crystal, space group, method, result
Ge1 Pd5 Zr1, P4/mmm, r2SCAN, Zr 4d PDOS per atom integrated over occupied states 2.7; occupied Zr 4d band centre relative to E_F -3.73 eV; Pd 4d PDOS per atom integrated over occupied states 9.3; occupied Pd 4d band centre relative to E_F -3.86 eV; Ge 4s PDOS per atom integrated over occupied states 1.4; occupied Ge 4s band centre relative to E_F -9.95 eV
In1 Sc4, I4/mmm, r2SCAN, Sc 3d PDOS per atom integrated over occupied states 1.8; occupied Sc 3d band centre relative to E_F -1.05 eV; In 5s PDOS per atom integrated over occupied states 1.2; occupied In 5s band centre relative to E_F -5.87 eV; In 5p PDOS per atom integrated over occupied states 2.6; occupied In 5p band centre relative to E_F -2.42 eV
B10 Cr1 La2, Pbam, r2SCAN, B 2p PDOS per atom integrated over occupied states 2.4; occupied B 2p band centre relative to E_F -4.69 eV
C13H11NOS, P21, r²SCAN+rVV10, C 2p PDOS per atom integrated over occupied states 2.8; occupied C 2p band center relative to the valence band maximum -4.75 eV; H 1s PDOS per atom integrated over occupied states 0.7; occupied H 1s band center relative to the valence band maximum -5.88 eV; O 2p PDOS per atom integrated over occupied states 4.7; occupied O 2p band center relative to the valence band maximum -3.62 eV
Rb3TaTe2Se2, Fmm2, r²SCAN+rVV10, Rb 4p PDOS per atom integrated over occupied states 6.0; occupied Rb 4p band center relative to the valence band maximum -10.68 eV; Ta 5d PDOS per atom integrated over occupied states 3.7; Te 5s PDOS per atom integrated over occupied states 1.8; occupied Te 5s band center relative to the valence band maximum -9.64 eV; Te 5p PDOS per atom integrated over occupied states 4.8
Ni2 Sc3 Y1, Pmc21, r2SCAN, Y 4d PDOS per atom integrated over occupied states 2.3; occupied Y 4d band centre relative to E_F -1.74 eV; Sc 3d PDOS per atom integrated over occupied states 1.8; occupied Sc 3d band centre relative to E_F -1.46 eV; Ni 3d PDOS per atom integrated over occupied states 8.9; occupied Ni 3d band centre relative to E_F -2.14 eV
As2 Ba2 Fe1 O6, C2/m, r²SCAN+U, As 4p PDOS per atom integrated over occupied states 1.8; occupied As 4p band center relative to the valence band maximum -4.63 eV; O 2p PDOS per atom integrated over occupied states 5.1; occupied O 2p band center relative to the valence band maximum -3.45 eV
Fe1 Rh1 Ta1 Zn1, F-43m, r2SCAN, Zn 3d PDOS per atom integrated over occupied states 9.9; occupied Zn 3d band centre relative to E_F -7.18 eV
Ba3 Ca1 Sr2 Te6, C2/m, r²SCAN+rVV10, Ba 5p PDOS per atom integrated over occupied states 6.0; occupied Ba 5p band center relative to the valence band maximum -12.68 eV; Te 5s PDOS per atom integrated over occupied states 1.8; occupied Te 5s band center relative to the valence band maximum -9.56 eV; Te 5p PDOS per atom integrated over occupied states 5.4; occupied Te 5p band center relative to the valence band maximum -1.20 eV
Ag6 Al6 Mg1, P6/mmm, r2SCAN, Ag 4d PDOS per atom integrated over occupied states 9.8; occupied Ag 4d band centre relative to E_F -5.86 eV; Al 3p PDOS per atom integrated over occupied states 2.7; occupied Al 3p band centre relative to E_F -4.20 eV
Ca3Pd4Si4, I-43m, r2SCAN, Pd 4d PDOS per atom integrated over occupied states 9.3; occupied Pd 4d band centre relative to E_F -4.19 eV; Si 3p PDOS per atom integrated over occupied states 3.2; occupied Si 3p band centre relative to E_F -3.07 eV
HfTi6In5, Immm, r2SCAN, In 5p PDOS per atom integrated over occupied states 2.5; occupied In 5p band centre relative to E_F -2.99 eV
As5 Ca4 Pd5, Cmcm, r2SCAN, Pd 4d PDOS per atom integrated over occupied states 9.4; occupied Pd 4d band centre relative to E_F -3.18 eV; As 4s PDOS per atom integrated over occupied states 1.7; occupied As 4s band centre relative to E_F -11.39 eV; As 4p PDOS per atom integrated over occupied states 4.1; occupied As 4p band centre relative to E_F -3.32 eV
Mn2 Ni5 Sn1, Pbam, r2SCAN, Sn 5p PDOS per atom integrated over occupied states 3.2; occupied Sn 5p band centre relative to E_F -4.54 eV
Hf1 Sn1 Zn2, P4/mmm, r2SCAN, Sn 5p PDOS per atom integrated over occupied states 3.3; occupied Sn 5p band centre relative to E_F -4.14 eV
Cd1 Ga1 I1 O6, P-31c, r2SCAN, I 5p PDOS per atom integrated over occupied states 1.4; occupied I 5p band center relative to the valence band maximum -5.90 eV; O 2p PDOS per atom integrated over occupied states 5.0; occupied O 2p band center relative to the valence band maximum -2.31 eV